First-principles data

Compound	Space group	Case	Functional	Remark	Result
diamond cubic silicon	-	Pt_Si–Se_Si, net spin 0 μB at charge +2 and 1 μB at charge +1	HISS	such values missed their lab check	ΔE_rel at q = +2, initial geometry q = +1 0.15 eV; Huang–Rhys factor S for relaxation in charge state +2 from the geometry of charge state +1 7.2; accepting-mode phonon energy ħΩ for charge state +2, along the +2/+1 configuration coordinate 21 meV; ΔE_rel at q = +1, initial geometry q = +2 0.14 eV; Huang–Rhys factor S for relaxation in charge state +1 from the geometry of charge state +2 7.0; accepting-mode phonon energy ħΩ for charge state +1, along the +2/+1 configuration coordinate 21 meV
beta-silicon nitride	P63/m, no. 176	Hf_Si–O_i, net spin 1 μB at charge -1 and 0 μB at charge -2, in a metastable form at charge -1	DFT (r2SCAN)	one charge is never the lowest (negative U); from an extrapolated curve; such values missed their lab check	ΔE_rel at q = -1, initial geometry q = -2 0.78 eV; Huang–Rhys factor S for relaxation in charge state -1 from the geometry of charge state -2 13
monoclinic hafnium oxide	P21/c, no. 14	V_O–V_O, on the O site with 4 Hf neighbours at a mean 2.20 Å and the O site with 3 Hf neighbours at a mean 2.08 Å, net spin 0 μB at charge +2 and 1 μB at charge +1, in a metastable form at charge +2	hybrid DFT (HSE06)	the pair isn't bound at some charges; such values missed their lab check	ΔE_rel at q = +2, initial geometry q = +1 0.83 eV; Huang–Rhys factor S for relaxation in charge state +2 from the geometry of charge state +1 27; accepting-mode phonon energy ħΩ for charge state +2, along the +2/+1 configuration coordinate 23 meV; ΔE_rel at q = +1, initial geometry q = +2 0.82 eV; Huang–Rhys factor S for relaxation in charge state +1 from the geometry of charge state +2 27; accepting-mode phonon energy ħΩ for charge state +1, along the +2/+1 configuration coordinate 23 meV
alpha-alumina	-	As_O, net spin 1 μB at charge +4 and 0 μB at charge +3	hybrid DFT (HSE06)	it has rearranged away from the named sites; an unsure charge correction; such values missed their lab check	ΔE_rel at q = +4, initial geometry q = +3 1.57 eV; Huang–Rhys factor S for relaxation in charge state +4 from the geometry of charge state +3 31; accepting-mode phonon energy ħΩ for charge state +4, along the +4/+3 configuration coordinate 43 meV; ΔE_rel at q = +3, initial geometry q = +4 1.61 eV; Huang–Rhys factor S for relaxation in charge state +3 from the geometry of charge state +4 27; accepting-mode phonon energy ħΩ for charge state +3, along the +4/+3 configuration coordinate 52 meV
low quartz (silica)	-	F_i, net spin 1 μB at charge 0 and 0 μB at charge -1	DFT (r2SCAN)	from an extrapolated curve; such values missed their lab check	ΔE_rel at q = 0, initial geometry q = -1 0.89 eV; Huang–Rhys factor S for relaxation in charge state 0 from the geometry of charge state -1 26
rutile TiO2	P42/mnm	Hg on Ti's site, net spin 0 μB at charge 0 and 1 μB at charge -1, in a metastable form at charge -1	HISS	one charge is never the lowest (negative U); depends on the cell's size; from an extrapolated curve; such values missed their lab check	ΔE_rel at q = 0, initial geometry q = -1 1.12 eV; Huang–Rhys factor S for relaxation in charge state 0 from the geometry of charge state -1 16
4H-SiC	P63mc	Zn on Si's site, on the hexagonal site of Si, net spin 2 μB at charge 0 and 1 μB at charge -1, in a metastable form at charge 0 and -1	HISS	the spin is unsure; such values missed their lab check	ΔE_rel at q = 0, initial geometry q = -1 0.39 eV; Huang–Rhys factor S for relaxation in charge state 0 from the geometry of charge state -1 7.6; accepting-mode phonon energy ħΩ for charge state 0, along the 0/-1 configuration coordinate 44 meV; ΔE_rel at q = -1, initial geometry q = 0 0.45 eV; Huang–Rhys factor S for relaxation in charge state -1 from the geometry of charge state 0 7.7; accepting-mode phonon energy ħΩ for charge state -1, along the 0/-1 configuration coordinate 52 meV
β-gallium oxide	-	S_O–H_i, on the O site with 3 Ga neighbours at a mean 1.91 Å, net spin 0 μB at charge +3 and 1 μB at charge +2	DFT (r2SCAN)	one charge is never the lowest (negative U); the pair isn't bound at some charges; from an extrapolated curve; such values missed their lab check	ΔE_rel at q = +3, initial geometry q = +2 1.99 eV; ΔE_rel at q = +2, initial geometry q = +3 2.50 eV